{"compound": "LaAlTa2O8", "space_group": "Cmmm, no. 65", "method": "HSE06", "calculated band gap Eg [eV]": 4.23}
{"compound": "Pb2TiS3Se3", "space_group": "P3m1, no. 156", "method": "SCAN", "electronic density of states near the Fermi level (within about 0.2 eV) [states/eV per atom]": 0.178}